First-principles data

Task: estimate the rev-vdW-DF2 result for the band of the C-C stretch of CH bonded to two C and Hf (mixed with the bend of CH bonded to two C and Hf; the highest in wavenumber of 3 such; 2 modes per cell) at the reacting site after the step O-H* + Hf(MeCp)2Me(OMe) → O-Hf(MeCp)2(OMe)* + CH4 on (101) surface of α-cristobalite SiO2 with 4.9 Q³ silanols/nm² (1.6 nm² per periodic cell) (remark: the product may have lower forms).
Answer: avg. bond length (stretching bonds) 1.421 Å

Q: What does GGA-PBEsol give for the band of the Si-O stretch of O bonded to Hf and Si (mixed with the Hf-O stretch of O bonded to Hf and Si; one mode per cell) at the reacting site after the step O-H* + Hf(NEtMe)4 → O-Hf(NEtMe)3* + HNEtMe on Si(100)-(2×1) surface made up of H–Si–Si–OH dimers with all OH groups on one side of the row (1.2 nm² per periodic cell) (remark: the product may have lower forms)?
A: The avg. bond length (stretching bonds) is 1.651 Å.